[PBEsol] (110)-oriented FeCo2Pt5Ni2 surface (space group P4/mmm), 3.8 Å thick film: average nearest-neighbor distance = 2.489 Å, height difference between the highest and lowest nuclei in the film = 1.871 Å, minimum distance between any two atoms = 2.384 Å
[r2SCAN] (100)-oriented Ta2AuAl surface (space group I4/mmm), 9.7 Å thick film: average nearest-neighbor distance = 2.725 Å, height difference between the highest and lowest nuclei in the film = 7.705 Å, minimum distance between any two atoms = 2.698 Å
[r2SCAN] (110)-oriented K2NaZnF6 surface (space group Fm-3m), 5.9 Å thick film: average nearest-neighbor distance = 2.102 Å, height difference between the highest and lowest nuclei in the film = 5.101 Å, minimum distance between any two atoms = 1.885 Å
[r2SCAN] (11-20)-oriented Ti2TaMo3 surface (space group P3m1), 9.1 Å thick film: average nearest-neighbor distance = 2.649 Å, height difference between the highest and lowest nuclei in the film = 6.923 Å, minimum distance between any two atoms = 2.623 Å